Simulation summary

- HCl-modified H-Si(111) (originally one H on each top Si, 0.9 HCl/nm² added), recoil ejection of Cl from the surface, Cl knocked outward at 0° to the surface normal, starting 0.15 Å below the highest atom, 1 Cl-Si bond to the substrate, 1.15 nm² supercell at 0 K: r2SCAN meta-GGA initial length of the Cl–Si bond to the surface 2.09 Å, pre-kick Bader charge of the kicked Cl -0.76 e